detailed balance with unit sticking on optB88-vdW//rev-vdW-DF2 gives Mo(110) with adsorbed Mo(CH₂CHCH₂)₄ (remark: the same calculation in rev-vdW-DF2 missed its lab check on binding energies) a log10 k_des (s⁻¹) at 200 °C of -9.5, a log10 k_des (s⁻¹) at 300 °C of -4.9 and a log10 k_des (s⁻¹) at 400 °C of -1.7. detailed balance with unit sticking on rev-vdW-DF2 predicts that C₂H₂ adsorbed on the Si-terminated TaSi₂(101̄2) surface (remark: this method missed its lab check on binding energies) has a log10 k_des (s⁻¹) at 200 °C of -10.1, a log10 k_des (s⁻¹) at 300 °C of -5.3 and a log10 k_des (s⁻¹) at 400 °C of -2.0. detailed balance with unit sticking on rev-vdW-DF2 gives CO₂ adsorbed on the Si-terminated Mo₅Si₃(110) surface (remark: this method missed its lab check on binding energies) a log10 k_des (s⁻¹) at 200 °C of 9.8, a log10 k_des (s⁻¹) at 300 °C of 10.9 and a log10 k_des (s⁻¹) at 400 °C of 11.7. detailed balance with unit sticking on rev-vdW-DF2 gives AlH₂(C5H7O2) at the Al/Ni-terminated NiAl (110) surface (acac: acetylacetonate) (remark: this method missed its lab check on binding energies) a log10 k_des (s⁻¹) at 200 °C of -2.1, a log10 k_des (s⁻¹) at 300 °C of 1.4 and a log10 k_des (s⁻¹) at 400 °C of 3.8. detailed balance with unit sticking on r2SCAN+rVV10//rev-vdW-DF2 predicts that CH₂NH* on N/Ti-terminated TiN(100) (remark: the same calculation in rev-vdW-DF2 missed its lab check on binding energies) has a log10 k_des (s⁻¹) at 200 °C of 5.0, a log10 k_des (s⁻¹) at 300 °C of 6.9 and a log10 k_des (s⁻¹) at 400 °C of 8.2. detailed balance with unit sticking on RPBE//rev-vdW-DF2 gives MoBr3 adsorbed on Si-terminated tetragonal MoSi2(112) (remark: the same calculation in rev-vdW-DF2 missed its lab check on binding energies) a log10 k_des (s⁻¹) at 200 °C of -19.7, a log10 k_des (s⁻¹) at 300 °C of -13.1 and a log10 k_des (s⁻¹) at 400 °C of -8.4. detailed balance with unit sticking on r2SCAN+rVV10//rev-vdW-DF2 gives Rh(211) with adsorbed HCN (remark: the same calculation in rev-vdW-DF2 missed its lab check on binding energies; the slab's lower magnetic state isn't used) a log10 k_des (s⁻¹) at 200 °C of -9.5, a log10 k_des (s⁻¹) at 300 °C of -4.9 and a log10 k_des (s⁻¹) at 400 °C of -1.6. detailed balance with unit sticking on rev-vdW-DF2 gives SiCl2I2 adsorbed on Co/Si-terminated CoSi(100) (remark: this method missed its lab check on binding energies; an adsorbed state has a lower form, perhaps behind a barrier) a log10 k_des (s⁻¹) at 200 °C of 2.6, a log10 k_des (s⁻¹) at 300 °C of 5.1 and a log10 k_des (s⁻¹) at 400 °C of 6.8. detailed balance with unit sticking on r2SCAN+rVV10//rev-vdW-DF2 predicts that Co(0001) with adsorbed PH₃ (remark: the same calculation in rev-vdW-DF2 missed its lab check on binding energies; some starts fell apart, so it may be short-lived) has a log10 k_des (s⁻¹) at 200 °C of 1.1, a log10 k_des (s⁻¹) at 300 °C of 3.5 and a log10 k_des (s⁻¹) at 400 °C of 5.2. detailed balance with unit sticking on optB88-vdW//rev-vdW-DF2 gives SiH3N(C(CH3)(NCH3))(CH3) adsorbed on Si-terminated MnP-type RhSi(011) (axes b < a < c) (remark: the same calculation in rev-vdW-DF2 missed its lab check on binding energies; some starts fell apart, so it may be short-lived) a log10 k_des (s⁻¹) at 200 °C of 1.2, a log10 k_des (s⁻¹) at 300 °C of 4.3 and a log10 k_des (s⁻¹) at 400 °C of 6.4. detailed balance with unit sticking on optB88-vdW//rev-vdW-DF2 gives SiH₃F on Ni-terminated δ-Ni₂Si(100), indexed with b < a < c (remark: the same calculation in rev-vdW-DF2 missed its lab check on binding energies) a log10 k_des (s⁻¹) at 200 °C of -0.8, a log10 k_des (s⁻¹) at 300 °C of 2.1 and a log10 k_des (s⁻¹) at 400 °C of 4.2. detailed balance with unit sticking on optB88-vdW//rev-vdW-DF2 predicts that Al(N(CH₃)₂)2Cl(ads) on Al₃Ti(110) (Al termination) (remark: the same calculation in rev-vdW-DF2 missed its lab check on binding energies) has a log10 k_des (s⁻¹) at 200 °C of -9.6, a log10 k_des (s⁻¹) at 300 °C of -4.5 and a log10 k_des (s⁻¹) at 400 °C of -1.0. detailed balance with unit sticking on rev-vdW-DF2 gives CH₃C(CH₂)OH* on Ni/Si-terminated NiSi(111) (remark: this method missed its lab check on binding energies) a log10 k_des (s⁻¹) at 200 °C of 0.5, a log10 k_des (s⁻¹) at 300 °C of 3.7 and a log10 k_des (s⁻¹) at 400 °C of 5.8. detailed balance with unit sticking on RPBE//rev-vdW-DF2 gives W(110) with adsorbed AlF (remark: the same calculation in rev-vdW-DF2 missed its lab check on binding energies) a log10 k_des (s⁻¹) at 200 °C of -9.3, a log10 k_des (s⁻¹) at 300 °C of -5.0 and a log10 k_des (s⁻¹) at 400 °C of -2.0. detailed balance with unit sticking on optB88-vdW//rev-vdW-DF2 gives AlH(CH₃)Cl* on Al/Co-terminated CoAl(110) (remark: the same calculation in rev-vdW-DF2 missed its lab check on binding energies; some starts fell apart, so it may be short-lived) a log10 k_des (s⁻¹) at 200 °C of -10.3, a log10 k_des (s⁻¹) at 300 °C of -5.5 and a log10 k_des (s⁻¹) at 400 °C of -2.2. detailed balance with unit sticking on optB88-vdW//rev-vdW-DF2 predicts that Ru(0001) with adsorbed RuO₂ (remark: the same calculation in rev-vdW-DF2 missed its lab check on binding energies) has a log10 k_des (s⁻¹) at 200 °C of -34.1, a log10 k_des (s⁻¹) at 300 °C of -25.0 and a log10 k_des (s⁻¹) at 400 °C of -18.7. detailed balance with unit sticking on r2SCAN+rVV10//rev-vdW-DF2 predicts that C₂H₄ adsorption on Ru/Si-terminated CsCl-type RuSi(110) (remark: the same calculation in rev-vdW-DF2 missed its lab check on binding energies) has a log10 k_des (s⁻¹) at 200 °C of 5.6, a log10 k_des (s⁻¹) at 300 °C of 7.4 and a log10 k_des (s⁻¹) at 400 °C of 8.7. detailed balance with unit sticking on r2SCAN+rVV10//rev-vdW-DF2 gives Ta(N(CH3)2)5 adsorbed on N-terminated ε-TaN(10-11) (remark: the same calculation in rev-vdW-DF2 missed its lab check on binding energies; some starts fell apart, so it may be short-lived) a log10 k_des (s⁻¹) at 200 °C of -10.0, a log10 k_des (s⁻¹) at 300 °C of -4.2 and a log10 k_des (s⁻¹) at 400 °C of -0.2. detailed balance with unit sticking on RPBE//rev-vdW-DF2 gives MoCl5 adsorbed on Si-terminated Mo3Si(110) (remark: the same calculation in rev-vdW-DF2 missed its lab check on binding energies) a log10 k_des (s⁻¹) at 200 °C of -2.1, a log10 k_des (s⁻¹) at 300 °C of 1.5 and a log10 k_des (s⁻¹) at 400 °C of 3.9. detailed balance with unit sticking on r2SCAN+rVV10//rev-vdW-DF2 gives CO adsorbed on the (010) surface of ScSi with mixed Sc/Si termination (lattice parameters c < a < b) (remark: the same calculation in rev-vdW-DF2 missed its lab check on binding energies; the program warned about an electronic state) a log10 k_des (s⁻¹) at 200 °C of -1.8, a log10 k_des (s⁻¹) at 300 °C of 1.3 and a log10 k_des (s⁻¹) at 400 °C of 3.5. detailed balance with unit sticking on rev-vdW-DF2 gives SiH₄ adsorbed on the Si-terminated NbSi₂(101̄2) surface (remark: this method missed its lab check on binding energies; some starts fell apart, so it may be short-lived) a log10 k_des (s⁻¹) at 200 °C of 7.3, a log10 k_des (s⁻¹) at 300 °C of 8.8 and a log10 k_des (s⁻¹) at 400 °C of 9.9. detailed balance with unit sticking on rev-vdW-DF2 gives TiCpCl3 adsorbed on Si-terminated C54-TiSi2(111) (remark: this method missed its lab check on binding energies) a log10 k_des (s⁻¹) at 200 °C of 11.3, a log10 k_des (s⁻¹) at 300 °C of 12.3 and a log10 k_des (s⁻¹) at 400 °C of 12.9. detailed balance with unit sticking on RPBE//rev-vdW-DF2 gives Pt(111) with adsorbed CH₂CCH₂ (remark: the same calculation in rev-vdW-DF2 missed its lab check on binding energies) a log10 k_des (s⁻¹) at 200 °C of 5.0, a log10 k_des (s⁻¹) at 300 °C of 7.2 and a log10 k_des (s⁻¹) at 400 °C of 8.8. detailed balance with unit sticking on rev-vdW-DF2 predicts that Ni(111) with adsorbed CH₂CO (remark: this method missed its lab check on binding energies) has a log10 k_des (s⁻¹) at 200 °C of 3.0, a log10 k_des (s⁻¹) at 300 °C of 5.5 and a log10 k_des (s⁻¹) at 400 °C of 7.2.